Simulation summary

H₃PO₄-assisted hydrolysis of the Si–N bond of Si(OH)-NH at a corner of the Si₄(NH)₆ cage (silicon nitride cluster model, other corners H-terminated) in aqueous solution, with 3 extra explicit water molecules and 1 M etchant, via an associative route | ωB97M-V/SMD//B3LYP-D4 (remark: this method missed its lab check; in ωB97M-V/SMD it lies below a neighboring minimum, so is no barrier from that side) | ΔG‡ of the Si-N bond-breaking transition state TS6 with respect to the separated reactants at 25 °C -15.9 kJ/mol